First-principles data

r²SCAN ΔSCF on r²SCAN+rVV10 geometries gives a surface Si atom (bonded to 3 Si, and to Hf of the adsorbate; 0.1 Å above the adsorbate-free surface's top heavy atom) beside the adsorbed product of the step Si-H* + HfI4 → Si-HfI3* + HI on (2×1)-reconstructed Si(100) surface with each dimer atom capped by one H (adsorbed at an areal density of 0.85/nm²) (remark: its lab check passed, but had no case like this; the product may have lower forms) a Si 2p3/2 core-electron binding energy (CEBE) from the adsorbate-free substrate's vacuum level on a scale anchored to one measured line of 103.61 eV, a Si 2p3/2 relative binding energy (substrate line set to zero) of -0.24 eV, an initial-state Si 2p3/2 chemical shift referenced to the substrate signal of -0.26 eV and a final-state relaxation term in BE(Si 2p3/2) − BE(substrate Si 2p3/2) of 0.02 eV.
HSE06 ΔSCF on r²SCAN+rVV10 geometries predicts that a Si atom (in a molecule with no bond to the surface; bonded to 2 H and 2 N) of intact adsorbed SiH2(NEt2)2 on amorphous SiO<sub>2</sub> with a surface Si-CH<sub>3</sub> density of 4.1 nm⁻² (adsorbed at an areal density of 0.69/nm²) (remark: its lab check passed, but had no case like this; one small patch, and a learned potential made the glass) has a Si 2p3/2 core-electron binding energy (CEBE) from the adsorbate-free substrate's vacuum level on a scale anchored to one measured line of 105.39 eV and a Si 2p3/2 relative binding energy (substrate line set to zero) of -2.72 eV.